## KTeOF3 (P21), point defect In_Te, 25% In doping
PBEsol results
total spin moment ms of the cell: 1 μB
maximum atom-resolved spin moment: 0.856 μB

## Ag3Cu3Al (R3m), Pd substituting for Ag (site 3 of 3), 1 in 12
r2SCAN results
cell length a: 2.788 Å
c-axis lattice parameter: 45.30 Å
mean dopant-site bond length (CN = 12): 2.722 Å
change in cell volume per atom: -0.575 %